Calculated properties

crystal	symmetry	case	theory	remark	result
monoclinic zirconium oxide	-	complex formed by substitutional Si on the Zr site and H in an interstitial position, charge +1, atom: O with 1 H at 0.99 Å, 3 Zr at 2.19 to 2.32 Å and 1 O at 2.68 Å, 1.0 Å from the defect	PBEsol ΔSCF on r2SCAN geometries	such values missed their lab check	O 1s binding energy shift with respect to the corresponding site in the pristine bulk 1.31 eV; O 1s core-level binding energy shift relative to the average over O sites in the perfect crystal 1.53 eV
clean Si-Co-Si trilayer-terminated CoSi₂(111)	-	O atom (bonded to 2 Si of the surface) of reacted O3 (split into 2 × O (on Si) and O (on Co and Si)), adsorbed at a surface density of 0.91 × 10¹⁴ per cm²	r2SCAN ΔSCF on r2SCAN+rVV10 geometries	not checked against measurements; other products may be lower	O 1s core-level shift vs. O-bonded O in gaseous O₃ (adsorbate-free surface work function added to the binding energy) -5.50 eV; initial-state O 1s CLS vs O bonded to O in O₃(g), with the adsorbate-free surface work function Φ added -1.92 eV; final-state contribution ΔE_final to the O 1s BE shift from O bonded to a neighboring O in gaseous O₃ (vacuum-referenced by adding the adsorbate-free surface's work function) -3.58 eV
Al₂O₃/cation-terminated In₀.₅Ga₀.₅As(001)	-	O atom (bonded to 3 Al at 1.78 to 1.91 Å; 2.8 Å from the defect's centre; 4.1 Å into the amorphous Al2O3 from the interface) at an O vacancy (charge +2; 5.8 Å into the amorphous Al2O3 from the interface) in a stack	PBEsol ΔSCF on HSE06 geometries	atoms' shifts narrowly missed their lab check; one small model of the interface; the alloy is an ordered stand-in; atoms move off their sites	O 1s chemical shift relative to the same atom in the absence of the defect 0.18 eV; initial-state component of the O 1s CLS vs. the same atom in the defect-free cell 0.12 eV; core-hole screening contribution to the O 1s shift with respect to the same atom in the absence of the defect 0.06 eV
alpha-aluminium oxide	R3̄c	complex formed by substitutional N on the O site and an O vacancy, charge +3, atom: O with 1 N at 1.56 Å and 2 Al at 1.88 Å, 1.6 Å from the defect	HSE06 ΔSCF on r2SCAN geometries	such values missed their lab check	O 1s core-electron binding energy shift (ΔCEBE) relative to the pristine lattice 2.14 eV
melt-quenched amorphous InGaZnO₄ (quench rate 3 K/ps)	-	O atom (of a hydroxyl; neighbours Zn at 2.04 Å (which has 5 O), Ga at 2.06 Å (5 O), Zn at 2.15 Å (6 O); H at 0.972 Å; 0.97 Å from the defect) at interstitial H (charge -1; as a hydroxyl; nearest metals Zn at 2.5 Å, Zn at 2.6 Å, Ga at 2.7 Å, Zn at 2.8 Å and Ga at 3.2 Å)	LAK ΔSCF on r2SCAN geometries	a learned potential made the glass; metals trap two of the electrons, and in HSE06 such forms are almost never as stable as charge +1; includes a lasting rearrangement of the glass; without the cell's charged background, about 0.2 eV higher per unit of positive charge	O 1s core-level shift (CLS) from the mean O binding energy in the pristine film 1.32 eV
pristine Ru(0001)	-	O atom (bonded to C and Si, and to Ru of the surface; one of 3 alike) of intact adsorbed Si(OEt)4, adsorbed at a surface density of 0.99 × 10¹⁴ per cm²	r2SCAN ΔSCF on r2SCAN+rVV10 geometries	not checked against measurements; the hole is probably overscreened in this small cell	core-level O 1s binding-energy shift (relative to O bonded to C and Si in gaseous Si(OEt)4, after adding the adsorbate-free surface's work function) 0.68 eV; final-state (screening) part of the O 1s shift (relative to O bonded to C and Si in gaseous Si(OEt)4, after adding the adsorbate-free surface's work function) -2.41 eV
pristine RuAl(110)	-	O atom (in CO; bonded to C) of reacted COS (split into CO (on Ru) and S (on Al and Ru)), adsorbed at a surface density of 1.00 × 10¹⁴ per cm²	r2SCAN ΔSCF on r2SCAN+rVV10 geometries	not checked against measurements; other products may be lower	ΔEB(O 1s) relative to C-bonded O in COS gas with the surface's pre-adsorption work function added -3.98 eV; initial-state part of BE(O 1s) + Φ(adsorbate-free surface) − BE(1s of C-bonded O in COS gas) -0.77 eV; O 1s final-state shift (screening part only) vs. C-bonded O in COS(g), after adding the adsorbate-free surface work function -3.21 eV
Hf₀.₅Zr₀.₅O₂ (orthorhombic, (100) orientation) on SiO₂ (amorphous)	-	O atom (bonded to 2 Si at 1.61 Å with an angle of 132°; 6.1 Å into the amorphous SiO2 from the interface) in a stack	r2SCAN ΔSCF on HSE06 geometries	atoms' shifts narrowly missed their lab check; one small model of the interface; the alloy is an ordered stand-in; includes this model's interface dipole	shift in oxygen 1s binding energy from the average for atoms inside the orthorhombic-phase Hf₀.₅Zr₀.₅O₂ 1.83 eV
alpha-quartz silicon dioxide	-	complex formed by substitutional P on the Si site and substitutional Sn on the Si site, charge +1, atom: O with 1 P at 1.52 Å and 1 Sn at 1.98 Å, 1.5 Å from the defect	r2SCAN ΔSCF	such values missed their lab check	O 1s core-electron binding energy shift (ΔCEBE) relative to the pristine lattice 1.82 eV; O 1s BE shift due to initial-state effects, relative to the perfect lattice 2.21 eV; ΔEB(O 1s) due to final-state effects (vs. the pristine host) -0.39 eV
Ga₂O₃ in the amorphous phase	-	O atom (of those within 4 Å) whose 1s level changes most at interstitial H (charge -1)	LAK ΔSCF on r2SCAN geometries	not checked against measurements; a learned potential made the glass; without the cell's charged background, about 0.2 eV higher per unit of positive charge; some sites aren't minima in HSE06; some sites include a lasting rearrangement of the glass; most sites probably have a lower form	mean O 1s binding energy of 16 sites minus that of all O atoms in the defect-free film -0.38 eV; minimum ΔEB(O 1s) over 16 sites, referenced to the mean for O in the defect-free film -1.40 eV; O 1s chemical shift with respect to the average O 1s binding energy in the defect-free film, highest of 16 sites 0.60 eV
bixbyite In2O3	Ia-3	vacancy of O, charge 0, atom: O with 4 In at 2.12 to 2.25 Å, 2.7 Å from the defect	r2SCAN ΔSCF	such values missed their lab check; this charge is never the stable one in HSE06	O 1s core-electron binding energy shift (ΔCEBE) relative to the pristine lattice 0.08 eV; O 1s BE shift due to initial-state effects, relative to the perfect lattice 0.39 eV; ΔEB(O 1s) due to final-state effects (vs. the pristine host) -0.31 eV
OH-terminated m-HfO₂(1̄11) (terminal OH: 2.3 nm⁻², bridging OH: 2.3 nm⁻²)	-	O atom (bonded to H and C, and to Hf of the surface; donating an H bond to O) of intact adsorbed EtOH, adsorbed at a surface density of 0.76 × 10¹⁴ per cm²	PBEsol ΔSCF on r2SCAN+rVV10 geometries	not checked against measurements	core-level O 1s binding-energy shift (relative to O bonded to H and C in gaseous EtOH) -1.00 eV